DFT results

crystal  system  theory  remark  length of the shortest silicon–carbon bond [Å]  length of the longest silicon–carbon bond [Å]  Si(adsorbate)-O(surface) bond distance [Å]  height relative to the topmost heavy atom of the surface before adsorption [Å]
W(110)-(2×1)-O (θ = 1/2, 3-fold hollow sites)  Si atom (in C3H9Si; bonded to 3 C, and to O of the surface) of reacted SiMe3Cl (split into C3H9Si (on O) and Cl (on W)), coverage 0.88 per nm²  r2SCAN+rVV10  other products may be lower  1.85  1.86  1.73  2.0